[r²SCAN+rVV10] RbLi7O4 (space group P-43m, #215) (remark: doubtful: it includes the strain energy of another functional's geometry): energy relative to the composition-weighted average of Li2O and Rb2O in their Fm-3m forms = 320.4 meV per atom